First-principles data

When Mn2Fe5 (space group P-1) is calculated with r2SCAN, the net magnetic moment is 1.84 μB per atom.

When Mn3S6Tl (space group P-3m1) is calculated with r2SCAN (remark: the magnetic order is undecided), the net magnetic moment is 0.96 μB per atom.

When B6Rh8Sr3 (space group Fmmm) is calculated with r2SCAN, the net magnetic moment is 0.00 μB per atom.

We ran PBEsol on CuLi2Sb (space group F-43m) and found that its net magnetic moment is 0.00 μB per atom.

When Ge3Mn2O8 (space group P4332) is calculated with r2SCAN+U, the net magnetic moment is 0.00 μB per atom.

We ran HSE06 on LaMoN3 (space group C2/c) and found that its net magnetic moment is 0.00 μB per atom.

We ran r2SCAN+rVV10 on Be2TeS (space group I-42d) and found that its net magnetic moment is 0.00 μB per atom.

When Ca4Nb25O40 (space group P2/m) is calculated with r2SCAN, the net magnetic moment is 0.00 μB per atom.

When Se4TlY (space group P4/nbm) is calculated with r2SCAN, the net magnetic moment is 0.00 μB per atom.

We ran HSE06 on GaTe (space group P63/mmc) and found that its net magnetic moment is 0.00 μB per atom.

We ran r2SCAN on Hf3CS3 (space group R3m) and found that its net magnetic moment is 0.00 μB per atom.

We ran HSE06 on CuHg2AlS4 (space group I-4) and found that its net magnetic moment is 0.00 μB per atom.

We ran r2SCAN on BaCu4As2 (space group R-3m) and found that its net magnetic moment is 0.00 μB per atom.

We ran r2SCAN on BaO5Si2 (space group Cmce) and found that its net magnetic moment is 0.00 μB per atom.

We ran r2SCAN+U+rVV10 on CuO6Sr2Te (space group I4/m) and found that its net magnetic moment is 0.00 μB per atom.

When Sc4Sb3Se (space group Cmmm) is calculated with r2SCAN, the net magnetic moment is 0.00 μB per atom.

When CrMn2O6Sb (space group R3) is calculated with r2SCAN (remark: the magnetic order is undecided), the net magnetic moment is 0.00 μB per atom.

We ran r2SCAN+rVV10 on ordered InTe0.75S0.25 (space group P63mc) and found that its net magnetic moment is 0.00 μB per atom.

We ran r2SCAN+U on CaF9KV2 (space group C2221) (remark: the magnetic order is undecided) and found that its net magnetic moment is 0.00 μB per atom.

We ran r2SCAN on BN3Zr4 (space group R-3m) and found that its net magnetic moment is 0.00 μB per atom.

When Cu2SSnTe3Zn (space group Cm) is calculated with r2SCAN+rVV10, the net magnetic moment is 0.00 μB per atom.

We ran HSE06 on β-CN2Sr and found that its net magnetic moment is 0.00 μB per atom.

When Ac4P3S (space group Cmmm) is calculated with r2SCAN, the net magnetic moment is 0.00 μB per atom.

We ran r2SCAN+U on CrLaO6Sb (space group Cc) and found that its net magnetic moment is 0.00 μB per atom.

When Ti3GeO8 (space group I-42m) is calculated with HSE06, the net magnetic moment is 0.00 μB per atom.

When Ga4HgP4Se (space group R3m) is calculated with r2SCAN, the net magnetic moment is 0.00 μB per atom.

We ran r2SCAN on Sr4CdO5 (space group I4/m) and found that its net magnetic moment is 0.00 μB per atom.

When Mo2N7Sr5 (space group P-1) is calculated with r2SCAN+rVV10, the net magnetic moment is 0.00 μB per atom.

When Ba2BiO6Pb (space group C2/m) is calculated with r2SCAN, the net magnetic moment is 0.00 μB per atom.

When C3Nb2Ti2 (space group C2/m) is calculated with r2SCAN, the net magnetic moment is 0.00 μB per atom.

When 2H delafossite AgCoO2 is calculated with r2SCAN, the net magnetic moment is 0.00 μB per atom.

We ran r2SCAN on CrB-type GaLa and found that its net magnetic moment is 0.04 μB per atom.